DFT results

## intermediate local minimum on the PES of the gas-phase insertion RhCl3 + GeH2 → Rh(GeH2Cl)Cl2, in the singlet state, with the new bonds and those yet to be cleaved
r2SCAN-D4//ωB97X-D3(BJ) results
remark: not checked against measurements; a ground state's spin is unsure
enthalpy at 298 K relative to the separated reactants: -324.5 kJ/mol

## the product complex of the gas-phase ligand exchange WOF4 + In(CH3)3 → WO(CH3)F3 + In(CH3)2F, singlet
r2SCAN-D4//ωB97X-D3(BJ) (ωB97X-V for some structures) results
remark: not checked against measurements
enthalpy at 298 K relative to the separated reactants: -118.6 kJ/mol

## product complex of the gas-phase protolysis Pt(CH3)3Cp + HBr → Pt(CH3)3Br + CpH, spin-zero state
r2SCAN-D4//ωB97X-D3(BJ) results
remark: not checked against measurements
enthalpy at 298 K relative to the separated reactants: -55.1 kJ/mol

## product complex of the gas-phase protolysis Ti(N(CH3)2)2Cl2 + HCOOH → Ti(N(CH3)2)(HCOO)Cl2 + HN(CH3)2, spin-zero state
ωB97M-V//ωB97X-D3(BJ) results
remark: not checked against measurements
enthalpy at 298 K relative to the separated reactants: -125.1 kJ/mol

## intermediate of the gas-phase ligand exchange Cu(P(CH3)3)Cp + Al(CH3)3 → Cu(P(CH3)3)(CH3) + Al(CH3)2Cp, in the singlet state, with the new bonds and those yet to be cleaved
PW6B95-D3(BJ)//ωB97X-D3(BJ) results
remark: not checked against measurements
enthalpy at 298 K relative to the separated reactants: -56.4 kJ/mol

## reactant complex (RC) for the ligand-exchange reaction ScBr3 + Ga(CH3)3 → Sc(CH3)Br2 + Ga(CH3)2Br in the gas phase, spin-zero state
ωB97M-V//ωB97X-D3(BJ) results
remark: not checked against measurements
enthalpy at 298 K relative to the separated reactants: -79.6 kJ/mol

## the product complex of the gas-phase abstraction TiCl4 + GeH3 → TiCl3 + GeH3Cl, doublet
ωB97M-V//ωB97X-D3(BJ) results
remark: not checked against measurements
enthalpy at 298 K relative to the separated reactants: -118.9 kJ/mol

## the reactant complex of the gas-phase ligand exchange RuHCl3 + BH3 → RuH2Cl2 + BH2Cl, singlet
ωB97M-V//ωB97X-D3(BJ) results
remark: not checked against measurements; a ground state's spin is unsure
enthalpy at 298 K relative to the separated reactants: -55.3 kJ/mol

## complex of TaH2(CH3)Cl2 with BH2CH3 formed when TaH(CH3)2Cl2 and BH3 exchange ligands in the gas phase, spin-zero state
PBE0-D3(BJ)//ωB97X-D3(BJ) results
remark: not checked against measurements
enthalpy at 298 K relative to the separated reactants: -183.8 kJ/mol

## reactant complex of the gas-phase abstraction Nb((CH3)3CN)(N(CH3)2)3 + CH3 → Nb((CH3)3CN)(CH3NCH2)(N(CH3)2)2 + CH4, calculated as a doublet
r2SCAN-D4//ωB97X-D3(BJ) results
remark: not checked against measurements
enthalpy at 298 K relative to the separated reactants: -7.5 kJ/mol

## reactant complex of the gas-phase abstraction Ru(CH3)Cp(CO)2 + NH2 → Ru(CH2)Cp(CO)2 + NH3, calculated as a doublet
ωB97M-V//ωB97X-D3(BJ) results
remark: not checked against measurements
enthalpy at 298 K relative to the separated reactants: -9.6 kJ/mol

## prereaction complex for gas-phase formation of W(OH)3F3 and HF from W(OH)2F4 and H2O by protonolysis, spin-zero state
r2SCAN-D4//ωB97X-D3(BJ) results
remark: not checked against measurements
enthalpy at 298 K relative to the separated reactants: -47.5 kJ/mol

## the reactant complex of the gas-phase protolysis Rh(EtCp)(cod) + HCOOH → Rh(HCOO)(cod) + EtCpH, singlet; EtCpH: 1-ethylcyclopentadiene, cod: 1,5-cyclooctadiene
PBE0-D3(BJ)//ωB97X-D3(BJ) results
remark: not checked against measurements
enthalpy at 298 K relative to the separated reactants: -33.4 kJ/mol

## an intermediate of the gas-phase ligand exchange Sc(Me-amd)Cp2 + SiH2Cl2 → ScCp2Cl + SiH2ClN(C(CH3)(NCH3))(CH3), singlet, with both the old and the new bonds; Me-amd: N,N'-dimethylacetamidinate
ωB97M-V//ωB97X-D3(BJ) results
remark: not checked against measurements
enthalpy at 298 K relative to the separated reactants: -7.4 kJ/mol

## the reactant complex of the gas-phase protolysis Ta(CH3)2Cl2I + HI → Ta(CH3)Cl2I2 + CH4, singlet
PW6B95-D3(BJ)//ωB97X-D3(BJ) results
remark: not checked against measurements
enthalpy at 298 K relative to the separated reactants: -10.0 kJ/mol

## reactant complex of the gas-phase reaction Mo(N(CH3)2)4 + Si(OH)(NH2)3 → Mo(OSi(NH2)3)(N(CH3)2)3 + HN(CH3)2, singlet; second reactant: a molecular model of a silanol on nitride; surface modeled: silicon nitride
r2SCAN-D4//ωB97X-D3(BJ) results
remark: not checked against measurements; spin-contaminated
enthalpy at 298 K relative to the separated reactants: -35.6 kJ/mol

## product complex of the gas-phase silylation Mo(CH2CHCH2)Cp(CO)2 + SiHCl3 → Mo(SiCl3)Cp(CO)2 + CH3CHCH2, spin-zero state
PW6B95-D3(BJ)//ωB97X-D3(BJ) results
remark: not checked against measurements
enthalpy at 298 K relative to the separated reactants: -56.8 kJ/mol

## product complex of the gas-phase protolysis InCp + HI → InI + CpH, spin-zero state
PBE0-D3(BJ)//ωB97X-D3(BJ) results
remark: not checked against measurements
enthalpy at 298 K relative to the separated reactants: -84.8 kJ/mol

## reactant complex (RC) for the ligand-exchange reaction RhHCl2 + BH3 → RhH2Cl + BH2Cl in the gas phase, on the triplet surface
r2SCAN-D4//ωB97X-D3(BJ) results
remark: not checked against measurements
enthalpy at 298 K relative to the separated reactants: -106.5 kJ/mol

## product complex of the gas-phase ligand exchange Ir(Me-amd)(CO)2 + Al(CH3)3 → Ir(CH3)(CO)2 + Al(Me-amd)(CH3)2, singlet; Me-amd: N,N'-dimethylacetamidinate
r2SCAN-D4//ωB97X-D3(BJ) results
remark: not checked against measurements
enthalpy at 298 K relative to the separated reactants: -175.4 kJ/mol

## post-reaction complex of the gas-phase protolysis Nb(CH3O)5 + HCl → Nb(CH3O)4Cl + CH3OH, spin-zero state
PW6B95-D3(BJ)//ωB97X-D3(BJ) results
remark: not checked against measurements
enthalpy at 298 K relative to the separated reactants: -97.5 kJ/mol

## reactant complex of the gas-phase insertion Ti(CH3)2Cp2 + SiCl2 → Ti(SiCl2CH3)(CH3)Cp2, spin-zero state
PW6B95-D3(BJ)//ωB97X-D3(BJ) results
remark: not checked against measurements
enthalpy at 298 K relative to the separated reactants: -43.8 kJ/mol

## RuF5·(CH3)3CNH2 adduct preceding gas-phase protolysis to Ru((CH3)3CNH)F4 and HF, quartet electronic state
PBE0-D3(BJ)//ωB97X-D3(BJ) results
remark: not checked against measurements
enthalpy at 298 K relative to the separated reactants: -235.0 kJ/mol

## the reactant complex of the gas-phase abstraction MoO2F2 + SiCl3 → MoO2F + SiCl3F, doublet
ωB97M-V//ωB97X-D3(BJ) results
remark: not checked against measurements
enthalpy at 298 K relative to the separated reactants: -8.2 kJ/mol